First-principles data

compound & space group & case & functional & static dielectric constant \\
\hline
rhombohedral Be2KBO3F2 & R32 & -2.25% biaxial strain parallel to (10-10) & r2SCAN & 5 \\